DFT results

UCaLiF8 in I-4
functional: DFT (r2SCAN)
maximum atom-resolved spin moment: 0.864 μ_B

divanadium trisulfide in R-3c, (10-11) slab, 4.6 Å thick film
functional: hybrid DFT (HSE06)
maximum atom-resolved spin moment: 2.006 μ_B

CoSrAsO6 in P312, (11-20) slab, 4.9 Å thick film
functional: PBEsol+SOC
maximum atom-resolved spin moment: 1.104 μ_B
largest orbital moment magnitude on any atom: 0.012 μ_B

BaIrSbO6 in P312, (11-20) surface, 8.0 Å film
functional: DFT-PBEsol
maximum atom-resolved spin moment: 0.411 μ_B

dysprosium oxysulfide in P-3m1
functional: hybrid DFT (HSE06)
maximum atom-resolved spin moment: 4.929 μ_B
experiment: ordered moment = 4.41 μB (for Dy, 1.5 K)

Cr2Ag2SiS6 in C2/m
functional: WC
remark: not the ground state
maximum atom-resolved spin moment: 2.825 μ_B

AlGa7Se7S in P3m1, Ge_Ga (site 4 of 7), sublattice concentration 1/21
functional: B1WC
maximum atom-resolved spin moment: 0.135 μ_B

AgBa8As5 in I-4, Ge_As (site 1 of 2), 20% Ge doping
functional: DFT (LDA)
remark: doubtful: differences from other cells or methods may come from unequal k-meshes, smearings or other settings
maximum atom-resolved spin moment: 0.307 μ_B

paramontroseite vanadium(IV) oxide
functional: hybrid DFT (HSE06)
maximum atom-resolved spin moment: 0.883 μ_B

fergusonite-type yttrium vanadate, W_Y, sublattice concentration 1/4
functional: DFT (r2SCAN)
remark: doubtful: two programs disagree under PBEsol
maximum atom-resolved spin moment: 1.050 μ_B

Fe2GeO5 in Cmcm
functional: HSE12s
maximum atom-resolved spin moment: 4.223 μ_B

FeYF6 in C2/m, (100) slab, 10.5 Å thick film
functional: DFT (LDA)
maximum atom-resolved spin moment: 4.281 μ_B